DFT results

[r2SCAN+U+rVV10] monoclinic potassium tetrachlorocobaltate(II) (K₂CoCl₄) (space group P2₁/c), (100) surface plane, outermost layer K, subsurface Cl: outward displacement of the outermost K atoms relative to the slab centre = -0.70 Å
[DFT (r2SCAN)] monoclinic Sc₆Te₂Se (space group C2/m), (010) surface plane, outermost layer Sc₆Te₂Se, subsurface Sc₆Te₂Se: outward displacement of the outermost Te atoms relative to the slab centre = 0.11 Å, outward displacement of the outermost Se atoms relative to the slab centre = 0.20 Å